First-principles data

reaction Zr(cyclo[C(CH3)CHCCHCH])(MeCp)* → Zr(MeCp)* + cyclo[C(CH3)CHCCHCH]* on Al-terminated D023-ZrAl3(110) / optB88-vdW//rev-vdW-DF2 (remark: the same calculation in rev-vdW-DF2 missed its lab check; an adsorbate's ring lies on the surface, and has nearly left its metal; the saddle has no imaginary mode on a rigid slab; the barrier may be too low, as DFT didn't follow the whole path; DFT didn't follow the whole path) / forward barrier E$_{a}$,fwd, referenced to the adsorbed reactant: 1.09 eV
the reaction Al(CH3CH(CH2)CH3)(Me-amd)* → Al(CH3CH(CH2)CH3)* + Me-amd* on Al/Cu-terminated θ-CuAl2(101), Me-amd: N,N'-dimethylacetamidinate / optB88-vdW//rev-vdW-DF2 (remark: the same calculation in rev-vdW-DF2 missed its lab check; DFT didn't follow the whole path) / forward barrier E$_{a}$,fwd, referenced to the adsorbed reactant: 0.71 eV
dissociation of adsorbed Al(N(CH$_{3}$)$_{2}$)(Cp) into adsorbed Al(N(CH$_{3}$)$_{2}$) and adsorbed Cp on the Al/Ru-terminated RuAl(110) surface / optB88-vdW//rev-vdW-DF2 (remark: the same calculation in rev-vdW-DF2 missed its lab check; an adsorbate's ring lies on the surface, and has nearly left its metal) / forward barrier E$_{a}$,fwd, referenced to the adsorbed reactant: 0.41 eV
the reaction Mo(CH2CHCH2)Cp(CO)2* → Mo(CH2CCH2)Cp(CO)2* + H* on Mo(321) precovered with 6.6 CO per nm², 1.67 nm² cell / rev-vdW-DF2 (remark: this method missed its lab check on clean surfaces' barriers; an adsorbate's ring lies on the surface, and has nearly left its metal; the barrier may be far too high, as the path may not begin at the reactant's lowest pose) / forward barrier E$_{a}$,fwd, referenced to the adsorbed reactant: 0.74 eV
CH$_{3}$N(CH)CHCH* dissociation into CH$_{3}$NCH* and C$_{2}$H$_{2}$* on the Co/Si-terminated CoSi$_{2}$(110) surface / r2SCAN+rVV10//rev-vdW-DF2 (remark: the same calculation in rev-vdW-DF2 missed its lab check) / forward barrier E$_{a}$,fwd, referenced to the adsorbed reactant: 0.87 eV
decomposition of CH$_{3}$OH* into CH$_{3}$O* and H* over Rh(111) with MeCp preadsorbed at 1.9 × 10¹⁴ cm⁻², lateral cell area: 1.57 nm² / rev-vdW-DF2 (remark: this method missed its lab check on clean surfaces' barriers) / forward barrier E$_{a}$,fwd, referenced to the adsorbed reactant: 0.60 eV / transition-state energy relative to the separately adsorbed products: 0.76 eV
the reaction SiH4* → SiH3* + H* on Si-terminated tetragonal MoSi2(112) precovered with 3.6 (Cp) per nm², 1.65 nm² cell / RPBE//rev-vdW-DF2 (remark: the barrier may be too high, as the path starts above the reactants' lowest state; the layer rearranges into a higher form than its reference, and a lower one may exist; the search may have missed a lower arrangement of the layer; the reactant is unbound in this method, so this means little) / forward barrier E$_{a}$,fwd, referenced to the adsorbed reactant: 1.43 eV
H loss from adsorbed cyclo[C(CH$_{3}$)(SiH)CHCHCHCH] to give adsorbed cyclo[C(CH$_{3}$)(Si)CHCHCHCH] and adsorbed H on Sc/Si-terminated ScSi(010) (axes ordered c < a < b) / r2SCAN+rVV10//rev-vdW-DF2 (remark: the same calculation in rev-vdW-DF2 missed its lab check) / forward barrier E$_{a}$,fwd, referenced to the adsorbed reactant: 0.47 eV